Simulation summary

crystal & space group & functional & formation energy [eV/atom] \\
\hline
NbTa$_{2}$C$_{3}$ & I4/mmm & GGA-PBEsol & -0.67 \\
Ti$_{2}$HfCN$_{2}$ & I4/mmm & GGA-PBEsol & -1.55 \\
Zn2SSe & P3m1 & DFT-LDA & -0.76 \\
HfSiC$_{2}$ & P$\bar{4}$m2 & GGA-PBE & -0.02 \\
In$_{3}$P$_{2}$Sb & Imm2 & GGA-PBEsol & -0.13 \\
TaWGe & P3m1 & vdW-DF-cx & 0.31 \\
Ti$_{3}$ZrN$_{4}$ & P$\bar{6}$m2 & SevenNet-0 (machine-learned potential) & -1.66 \\
InAl$_{2}$P$_{2}$As & P3m1 & PET-OMAD-S (machine-learned potential) & -0.39 \\